formula, symmetry, system, method, remark, result
SiF3I* dissociation into SiF3* and I* on the Si-terminated C49-TiSi2(021) surface (a < c < b), -, -, r2SCAN+rVV10//rev-vdW-DF2, not checked against measurements, reaction energy for separately adsorbed reactants and products -1.54 eV
amorphous InZnO_x (In/Zn = 1/1), -, "Zn atom (bonded to 4 O; 3.53 Å from the defect) at an O vacancy (charge +2; the missing O was bonded to 1 In and 3 Zn; nearest metals Zn at 2.0 Å, Zn at 2.2 Å, Zn at 2.5 Å, In at 2.6 Å and Zn at 3.4 Å)", HSE06 on r2SCAN geometries, such values missed their lab check; a learned potential made the glass, ⁶⁷Zn NMR quadrupolar coupling parameter C_Q 18.0 MHz
NbAs, I41md, "free-standing 0.59 nm thick (001) film, 4 atomic planes, different top and bottom terminations (top: Nb), ordered array of 8.3 F adatoms per nm² on the upper surface", r2SCAN, "magnetic here, unlike the bulk, perhaps spuriously", F height above the topmost atom of the film 1.40 angstrom; shortest F–Nb adsorbate–substrate distance 2.23 angstrom
bare bixbyite-type Y2O3(111), -, "reaction Y* + BF3(g) → [1 B in Y's place]* + YF3(g) at a top Y atom (originally bonded to 5 O), 1.94 nm² supercell", rev-vdW-DF2//r2SCAN+rVV10, not checked against measurements, energy change of the conversion reaction 2.29 eV
tetragonal (P42/nmc) ZrO2 with Mg on 3.12% of the cation sites and compensating vacancies on 1.56% of the O sites, -, "clamped to the polar phase's (001) plane at 0% biaxial strain, in its own lowest orientation, one quasi-random Zr31MgO63 cell", LDA, the same calculation in r2SCAN+rVV10 missed its lab check, energy referenced to the polar Pca21 film 11.1 meV per formula unit
"CF2 adsorbed on Ge(100)-(2×1), with one OH and one H on each dimer, and every OH on the same side of the row", -, "coverage 0.78 per nm², reacted: CHOF2 (with OH from the surface, on Ge)", RPBE-D3//r2SCAN+rVV10, not checked against measurements; other products may be lower, adsorption energy of the reacted state relative to the gas-phase molecule (negative if exothermic) -2.27 eV
β-SiC, -, "W atom occupying a C lattice site, 1E20 defects/cm3 of charge +4, W shifted off its lattice site (interstitial-like, adjacent vacancy), phonon scattering by carriers not included", r2SCAN + T-matrix and Boltzmann transport, this method missed its lab check on dopants that give free carriers; the defect's scattering is probably a little low; may not be converged in the phonon mesh, lattice thermal conductivity κ_L at 300 K including only the force-constant perturbation of the defect 163 W m⁻¹ K⁻¹
SiMe3F adsorbed on bare Co(0001), -, "undissociated, 1.19 molecules/nm²", r2SCAN+rVV10, "at best metastable, as a reacted form is lower in r2SCAN+rVV10", "Q_Bader(adsorbate), net -0.06 e; work function change upon adsorption -1.10 eV; magnitude of the net Hirshfeld spin moment on the adsorbate 0.04 μB"